Calculations on a surface Zn atom (bonded to 3 O, and to C of the adsorbate; 1.7 Å below the adsorbate-free surface's top heavy atom) beside reacted MgCp2 (split into C5H5Mg (on O and Zn) and C5H5 (on In)) on pristine surface of amorphous InGaZnO<sub>4</sub> (coverage 0.86 × 10¹⁴ cm⁻²) with r2SCAN+rVV10 (remark: one small patch, and a learned potential made the glass; other products may be lower) yield a Zn-O bond length (min) of 1.94 Å, a Zn-O bond length (max) of 2.04 Å and a Zn–C(ads) bond length of 2.15 Å.

With r2SCAN+rVV10, we obtain for a surface Zn atom (bonded to 4 O; 1.2 Å below the adsorbate-free surface's top heavy atom; one of 3 alike) beside the adsorbed product of the step O-H* + WF6 → O-WF5* + HF on hydroxylated wurtzite ZnO(0001), with 5.6 bridging OH per nm² (coverage 0.92 per nm²) (remark: the slab has an unscreened polarization field; the product may have lower forms) a Zn-O bond length (min) of 1.97 Å and a Zn-O bond length (max) of 2.07 Å.